Simulation summary

NiAs-type MgSe in P63/mmc was studied in DD-r2SCANH with spin-orbit coupling, where its minimum direct energy gap less the fundamental gap with the dielectric-dependent hybrid DD-r²SCANH equals 0.17 eV.